Simulation summary

r2SCAN meta-GGA gives Mo on W's site in WC (space group P-6m2) a Bader charge of Mo of 1.33 e, a magnetic moment of Mo of 0.0 μB, a relaxation volume of -0.2 Å³, a shortest Mo-C distance of 2.20 Å and a shortest Mo-W distance of 2.83 Å.
r2SCAN ΔSCF on r2SCAN+rVV10 geometries predicts that an O atom (in C9H17HfN2O3; bonded to 2 O) of the adsorbed product of the step O-Hf(C5H5)(NMe2)2* + O3 → O-Hf(C5H5)(NMe2)(NMeCH2-OOOH)* (earlier: HfCp(NMe2)3 binds at O-H and loses NMe2 as HNMe2) on hydroxylated monoclinic HfO$_{2}$(-111) surface (2.3 terminal OH/nm², 2.3 bridging OH/nm²) (surface coverage 0.76 nm⁻²) (remark: not checked against measurements; the product may have lower forms; less sure, as electrons probably drifted into a level that the hole pulls down) has a core-level O 1s binding-energy shift (relative to O bonded to 2 O in gaseous O3) of -7.40 eV and a final-state (screening) part of the O 1s shift (relative to O bonded to 2 O in gaseous O3) of -2.87 eV.
r2SCAN + spin-orbit coupling + Boltzmann transport with a constant mean free path gives LaRu$_{2}$P$_{2}$ (space group I4/mmm, #139) (r2SCAN-optimized geometry) (remark: not checked against measurements) a transverse orbital magnetoresistance Δρ/ρ (averaged over three axes, with field times mean free path at 100 T nm) of 0.35 %, a transverse orbital magnetoresistance Δρ/ρ (averaged over three axes, with field times mean free path at 1000 T nm) of 15 %, a longitudinal orbital magnetoresistance Δρ/ρ (averaged over three axes, with field times mean free path at 100 T nm) of 0.17 % and a longitudinal orbital magnetoresistance Δρ/ρ (averaged over three axes, with field times mean free path at 1000 T nm) of 8.0 %.
RPBE predicts that the (50-54) twin interface in TaN (WC type) (remark: not checked against measurements; a lower structure may exist) has a grain boundary energy of 2.050 J/m².
r2SCAN with semicore states predicts that an O atom (bonded to 1 In and 3 Zn at 1.98 to 2.22 Å) in a-In-Zn-O (cation ratio In:Zn = 1:5) (sample 1, generated by quenching, no defect introduced) (remark: such values missed their lab check; a learned potential made the glass) has a quadrupole coupling C_Q of ¹⁷O of 1.94 MHz.
rev-vdW-DF2 gives SiH$_{4}$ on Co/Si-terminated CoSi(100) a shortest bond from adsorbate Si to surface Co of 2.22 Å, a shortest bond from adsorbate Si to surface Si of 2.54 Å, a shortest bond from adsorbate H to surface Co of 1.53 Å, a shortest bond from adsorbate H to surface Si of 1.77 Å and a longest Si-H bond length within the adsorbate of 1.79 Å.
r2SCAN meta-GGA gives interstitial O in amorphous In-Ga-Zn-O with an In:Ga:Zn atomic ratio of 5:1:6 (at a site where it rests at charge 0 as a peroxide ion, with O bonded to Zn at 1.97 Å, Zn at 1.99 Å, and O bonded to In at 2.15 Å, In at 2.24 Å, Fermi level at the conduction band minimum, against ½O2) (remark: a learned potential made the glass; not checked against measurements, and a related check on crystals missed; one site in one model) a formation energy (charge 0) of 0.74 eV and a formation energy (charge -2) of 0.17 eV.
rev-vdW-DF2 gives the conversion of adsorbed MoO(C$_{2}$H$_{5}$)Cl$_{2}$ and adsorbed hydrogen into adsorbed MoOCl$_{2}$ and adsorbed C$_{2}$H$_{6}$ on Mo(110) (remark: this method missed its lab check; the saddle is only one stage's, and another may be higher; DFT didn't follow the whole path) an activation barrier from the separately adsorbed reactants of 1.38 eV.
HSE06 hybrid DFT gives a near-interface V_O at the 4H-SiC(0001)/Al$_{2}$O$_{3}$ interface (depth 5.4 Å in a-Al$_{2}$O$_{3}$ from interface 1 with the Si face (0001) of 4H-SiC, site with 3 Al neighbours) (remark: one site in one model; a metastable level; includes a wider rearrangement of the stack; a lower structure may be missing; this method missed its lab check; includes rebonding) a vertical level above valence band of 4H-SiC (charge +2 to +1) of 2.85 eV, a relaxation energy after the vertical transition (charge +2 to +1) of 1.84 eV and a mass-weighted displacement ΔQ between the charge states (+2/+1) of 13.6 amu^½ Å.
scalar-relativistic CCSD(T) predicts that an isolated pair of neutral Br and Pb atoms (lowest electronic state found, classical scattering by the repulsive part of the potential, by centre-of-mass energy) (remark: not checked against measurements) has a momentum-transfer cross section (at 100 eV) of 5.39 Å², a momentum-transfer cross section (at 300 eV) of 3.44 Å², a momentum-transfer cross section (at 1000 eV) of 1.96 Å² and a momentum-transfer cross section (at 3000 eV) of 1.07 Å².
rev-vdW-DF2 predicts that the band of the Si-O stretch of OH bonded to Hf and Si (mixed with the motion of the slab's own bonds; one mode per cell) at the reacting site after the step O-HfCl3* + H2O → O-HfCl2(OH)* + HCl (earlier: HfCl4 binds at O-H and loses Cl as HCl) on alpha-cristobalite SiO$_{2}$ (101) surface carrying 4.9 × 10¹⁴ single silanols/cm² (slab model with a cell area of 1.6 nm²) (remark: not checked against measurements; the product may have lower forms) has an infrared intensity (per cell, field normal to the surface) of 27 km/mol.
ωB97M-V//ωB97X-D3(BJ) gives the gas-phase reaction MoO2Br2 + SiH(NH2)3 → MoH(O)2Br + SiBr(NH2)3 (second reactant: a molecular model of a hydride on nitride; surface modeled: silicon nitride) (remark: not checked against measurements) a reaction enthalpy at 298 K of 14.3 kJ/mol, a Gibbs energy of reaction at 100 °C and 1 bar of 10.3 kJ/mol, a Gibbs energy of reaction at 200 °C and 1 bar of 9.0 kJ/mol, a Gibbs energy of reaction at 300 °C and 1 bar of 7.6 kJ/mol and a Gibbs energy of reaction at 400 °C and 1 bar of 6.1 kJ/mol.
HSE06 hybrid DFT predicts that NO at an tellurium site in freestanding monolayer 2H-MoTe$_{2}$ has a most stable charge with Fermi level in mid gap of 0.00 e, a highest stable charge of 1 e and a lowest stable charge of -1 e.
r2SCAN meta-GGA gives ZrO$_{2}$ (polar orthorhombic, No. 29) doped with In and Nb on 12.5% and 12.5% of the cation sites respectively (zero pressure, single Zr$_{24}$In$_{4}$Nb$_{4}$O$_{64}$ SQS realization, lowest switching path found with all atoms free to move independently, 32 f.u.) (remark: not checked against measurements) a switching barrier of 21.9 meV per formula unit.
vdW-DF2 predicts that AsH3 adsorbed on bare NiSi(010), in the setting Pnma, whose b is the shortest axis (coverage 0.89 per nm², reacted: split into AsH (on Ni and Si) and 2 × H (on Si), 2 As-H bonds opened) (remark: not checked against measurements; the thin slab distorts; the surface is metastable, as it has a lower form; other products may be lower) has a reactive adsorption energy from the gas (negative if exothermic) of -1.65 eV.
r2SCAN on r2SCAN+rVV10 geometries gives a Si atom (in Cl4Si2; bonded to 2 Cl and Si, and to O of the surface) of reacted Si2Cl6 (split into Cl4Si2 (on O and Ru) and 2 × Cl (on Ru)) on Ru(0001)-(2×2) with 0.25 ML of O in hcp sites (surface coverage 0.99 nm⁻²) (remark: other products may be lower) a Bader charge of Si (ground state) of 2.04 e, a Bader charge of Si (with the core hole, counting its charge) of 1.50 e and an adsorbate's gain of Bader electrons with the core hole (which overstates the charge transfer) of 0.87.
HSE06 hybrid DFT predicts that P21/c HfO$_{2}$ with 18.8% of the cations replaced by Fe, charge-balanced by O vacancies at 4.69% site concentration (zero pressure, one Hf$_{26}$Fe$_{6}$O$_{61}$ SQS) (remark: not checked against measurements; an electronic state is unsure) has a mean optical permittivity of 4.35.
r2SCAN with HSE06 band edges predicts that the point defect $\mathrm{Ge_{As}}$ in ZB GaAs (chemical potentials referenced to the elemental phases) (remark: not checked against measurements) has a formation energy with Fermi level in mid gap of 1.05 eV and a most stable charge with Fermi level in mid gap of -1 e.
a collision-limit estimate on ωB97M-V//PBE0-D3(BJ) gives the gas-phase reaction GeMe3(CF3) → GeMe2(CF3) + Me (remark: not checked against measurements) a log10 of an upper bound on the high-pressure rate constant in s⁻¹ (200 °C) of -18.7, a log10 of an upper bound on the high-pressure rate constant in s⁻¹ (300 °C) of -12.1 and a log10 of an upper bound on the high-pressure rate constant in s⁻¹ (400 °C) of -7.5.
transition-state theory on r2SCAN+rVV10 gives one Kr atom in amorphous SiOCN with 11% H (modelled as Si40O40N18C10H14) (at one cell's bottleneck, in a ring of 11 Si, 2 C, 2 N and 7 O atoms, centred 2.29 Å from the nearest atom of the undisturbed glass, closest contact Kr to H 2.47 Å) (remark: not checked against measurements; the glass is a bond-switching model; may hold only below about 10^4 Pa; uncertain by an order of magnitude or more; a real film may be far more permeable) a log10 of the permeability in mol/(m s Pa) (that cell's, dilute gas, 25 °C) of -23.7.
r2SCAN + dilute-defect thermodynamics gives HfSi (space group Pnma, #62) (0.2 at% Si above stoichiometry) (remark: this method missed its lab check on diffusion in compounds; a lower path may exist) an effective activation energy at 300 °C of diffusion by the Hf vacancy, formation plus migration (along c) of 4.62 eV, an effective activation energy at 300 °C of diffusion by the Si antisite-vacancy pair, formation plus migration (along c) of 3.34 eV, an effective activation energy at 300 °C of diffusion by the divacancy, formation plus migration (along c) of 6.10 eV and an effective activation energy at 300 °C of diffusion by the Hf interstitial, formation plus migration (along c) of 11.52 eV.
HSE06 hybrid DFT gives Gd-substituted wurtzite Al$_{0.83}$Sc$_{0.17}$N (12.5% cation-site substitution) (zero pressure, one Al$_{34}$Sc$_{8}$Gd$_{6}$N$_{48}$ SQS) (remark: the same calculation in r2SCAN+rVV10 missed its lab check) an optical permittivity perpendicular to c of 4.82 and an optical permittivity along c of 5.01.
DD-r2SCAN + one-dimensional multiphonon theory with HSE06 coupling gives W on Ga's site in β-Ga2O3 (space group C2/m) (on the Ga site with 6 O neighbours at a mean 2.00 Å, net spin 0 μB at charge +3 and 1 μB at charge +2) (remark: from an extrapolated curve; other routes probably dominate; depends on where the coupling is taken; such values missed their lab check badly, and real capture can be far faster) a direct multiphonon capture cross-section at 300 K (electron capture at charge +3) of 4.1e-21 cm².
RPBE + Boltzmann transport predicts that V$_{2}$AlC MAX phase (remark: the same calculation in r2SCAN missed its lab check) has a phonon-limited resistivity at 673 K (along a) of 37.8 μΩ cm, a phonon-limited resistivity at 673 K (along c) of 136 μΩ cm and a phonon-limited resistivity at 673 K (averaged over directions) of 49.8 μΩ cm.
r2SCAN+rVV10 predicts that the reaction Si-H + HCl → Si-Cl + H2 of one molecule with one Si-H bond in amorphous SiCN:H dielectric whose H atomic fraction is 39% (represented by Si$_{36}$N$_{22}$C$_{28}$H$_{54}$) (at one 1.49 Å bond picked as typical, with the attacked Si bonded to 1 H, 2 N and 1 C, and the leaving H to 1 Si, before the molecule comes) (remark: the glass is a bond-switching model) has a Bader charge of the attacked Si of 2.90 e and a Bader charge of the leaving H of -0.68 e.
PBEsol on HSE06 geometries predicts that the point defect $\mathrm{P_{Al}}$ in alpha-Al$_{2}$O$_{3}$ (charge -3, spin 1/2, about C1 symmetry, nucleus: O with 3 Al at 1.78 to 1.92 Å and 1 P at 1.94 Å, 1.94 Å from the atom with the most spin) (remark: this charge is never the stable one) has an isotropic ¹⁷O hyperfine coupling a of -25.1 MHz, an axial ¹⁷O hyperfine coupling b (A∥ = a + 2b) of -8.04 MHz, a quadrupole coupling eQVzz/h of ¹⁷O of -1.49 MHz and a net spin on the atom (in its Voronoi cell) of 0.056 electrons.
PBE0-D3(BJ)//ωB97X-D3(BJ) gives the gas-phase dissociative ionization e⁻ + MeCN → CH2CN + H⁺ + 2 e⁻ (parent molecule: acetonitrile) a thermochemical threshold energy at 0 K of 17.54 eV.
r2SCAN on r2SCAN+rVV10 geometries predicts that an F atom (in C4F5; bonded to C; one of 4 alike) of reacted hexafluorobutadiene (split into C4F5 (on Ti) and F (on Ti)) on pristine TiN (100) facet (surface coverage 0.86 nm⁻²) (remark: other products may be lower; the hole is probably overscreened in this small cell; a charge-transfer final state, so the main line may lie higher) has a Bader charge of F (with the core hole, counting its charge) of 0.04 e and an adsorbate's gain of Bader electrons with the core hole (which overstates the charge transfer) of 0.56.
HSE06-D3(BJ)//r2SCAN+rVV10 predicts that the reaction GaCl3* → Ga vacancy + GaCl3(g) at a top Ga atom (originally bonded to 5 F) on GaF$_{3}$(01-12) surface at its five-coordinated site (in-plane supercell area: 2.01 nm2) (remark: not checked against measurements; a state may be metastable) has a desorption energy of the etch product of 2.34 eV.
r2SCAN+rVV10 on rev-vdW-DF2 geometries gives an ordered monolayer of the carboxylic acid C3H6O2 (R-COOH → RCOO* + H*, R = ethyl, H* on a surface anion) on bare monoclinic ZrO2(-111) (4.51 molecules per nm², 2 per cell) (remark: not checked against measurements) a reaction energy per molecule (from the uncoated surface and the gas, negative if favourable) of -2.20 eV.
ωB97X-D3(BJ) predicts that the pre-reaction complex of the gas-phase silylation RhCl(CO)$_{2}$ + Si$_{2}$H$_{6}$ → Rh(SiH$_{3}$)(CO)$_{2}$ + SiH$_{3}$Cl (2S+1 = 1) has a Rh-Cl distance (bond that the reaction breaks) of 2.31 Å, a Rh-Cl Mayer bond order (bond that the reaction breaks) of 0.79, a Si-Si distance (bond that the reaction breaks) of 2.33 Å, a Si-Si Mayer bond order (bond that the reaction breaks) of 0.90, a Rh-Si distance (bond that the reaction forms) of 2.50 Å and a Rh-Si Mayer bond order (bond that the reaction forms) of 0.44.
rev-vdW-DF2 predicts that Cu_3 on H-terminated Si(100)-(2×1), one H per dimer atom (lowest total energy among the structures sampled, no cluster-surface reaction) (remark: the same calculation in r2SCAN+rVV10 missed its lab check; an atom lies within the surface; includes the cost of raising sunken adatoms to the surface; rests on an intact structure that is metastable against reacting with the surface; the flat form isn't level) has a binding energy per atom against isolated adatoms (positive if bound) of 0.44 eV and an energy to detach one atom as an isolated adatom of 0.52 eV.